Computed values

## tetragonal IrLaNaSr2 [P4/mmm]
HSE06 results
min. optical phonon freq. at Γ (imag. as negative): 57.79 1/cm

## tetragonal ordered Cd0.6Hg0.4Se [I-4m2]
PET-OMat-S (machine-learned potential) results
min. optical phonon freq. at Γ (imag. as negative): 21.11 1/cm

## orthorhombic molybdenum diphosphide [Cmc21], +2% (100) biaxial strain, out-of-plane dimension fixed
r2SCAN results
min. optical phonon freq. at Γ (imag. as negative): 203.7 1/cm

## rock-salt indium(III) phosphide, (110) biaxial strain, ε = -0.5%
HSE06 results
min. optical phonon freq. at Γ (imag. as negative): 149.6 1/cm